formula & symmetry & case & experiment & theory & remark & result \\
\hline
tetragonal BaSrHgGe & P4$_2$/mmc, tetragonal & - & - & AM05 & - & electronic density of states near the Fermi level (within about 0.4 eV) 0.498 states/eV per atom \\
triclinic NbVB$_2$ & P$\bar{1}$, triclinic & - & - & r²SCAN & - & electronic density of states near the Fermi level (within about 0.4 eV) 0.287 states/eV per atom; energy relative to the Amm2 ordering 18.00 meV per atom \\
monoclinic Ta$_4$ReTe$_{10}$ & Cm, monoclinic & - & - & r2SCAN+rVV10 & - & electronic density of states near the Fermi level (within about 0.4 eV) 0.465 states/eV per atom \\
AuCuIn2Bi4 & P3m1 & -1% biaxial strain in the (0001) plane & - & r²SCAN & - & volume 27 A^3/atom \\
tetragonal CsRb$_2$MnO$_4$ & I$\bar{4}$2m, tetragonal & under 1 GPa & - & HSE06 & - & dilatation ΔV/V -2.950 % \\
RbKTiCl6 & I-4 & on the lattice of RbKZrCl6 & - & r²SCAN & - & mean nearest-neighbour (NN) spacing 2.593 Å; ⟨d⟩ from the Ti site to its 6 NNs 2.356 Å \\
W$_3$MoS$_7$Se & - & free-standing 2D crystal & - & r²SCAN & doubtful & CBM depth below vacuum 4.0 eV \\
monoclinic Co$_3$IrNi$_2$ & P2/m, monoclinic & - & - & TM & - & total magnetic moment per atom 1.1 μ_B/atom \\
tetragonal Ba$_4$Mg$_3$Zn & P4/mmm, tetragonal & (001) in-plane biaxial strain of -1.2% & - & r²SCAN & - & calculated E$_{gap}$ 0.0 eV \\
HfTe2 & P-3m1 & - & a = 3.951, c = 6.659 Å (CdI2 type) & PBEsol & - & density ρ 8.388 g/cm3; mean nearest-neighbour (NN) spacing 2.860 Å; a-axis lattice constant 3.871 Å; cell parameter along the c axis 6.614 Å; ⟨d⟩ from the Hf site to its 6 NNs 2.860 Å \\
monoclinic La$_4$Li$_4$SiGe$_3$ & C2, monoclinic & - & - & r²SCAN & - & Θ$_D$ (elastic) 255.0 K \\
BaReF6 & R-3 & - & - & HSE06 & - & calculated E$_{gap}$ 4.1 eV \\
cubic Mg$_4$La$_4$Li$_3$CdIn$_4$ & P$\bar{4}$3m, cubic & - & - & PBEsol & - & lowest optical-branch frequency at the BZ center (negative for an imaginary mode) 44.90 cm^-1 \\
tetragonal Y$_3$NiAg$_2$ & P4/mmm, tetragonal & - & - & WC & - & electronic density of states near the Fermi level (within about 0.2 eV) 0.792 states/eV per atom \\
orthorhombic BAl$_3$P$_4$ & Amm2, orthorhombic & - & - & evGW@r2SCAN & - & calculated E$_{gap}$ 1.8 eV \\
orthorhombic Ge$_2$STe & Pmc2$_1$, orthorhombic & - & - & HSE06 & - & calculated E$_{gap}$ 0.8 eV \\